Simulation summary

DFT (r2SCAN) gives an O atom (bonded to 2 Ga and 1 Zn; 3.61 Å from the defect) at an O vacancy with one H 2.3 Å away (charge -1; as H on metal; the missing O was bonded to 2 Ga and 1 Zn; the metals nearest to the vacant site are Zn at 1.2 Å, Ga at 1.7 Å, Ga at 2.5 Å, Ga at 3.0 Å and Ga at 3.1 Å) in amorphous gallium-zinc oxide (2:1 Ga:Zn) (remark: not checked against measurements; a learned potential made the glass; metals trap two of the electrons; without the cell's charged background, about 0.2 eV higher per unit of positive charge; with the core hole its sign may differ) an initial-state chemical shift of the O 1s binding energy from its mean in the defect-free film of -0.33 eV and an O 1s binding energy shift without final-state effects, relative to the same atom in the absence of the defect of -0.13 eV.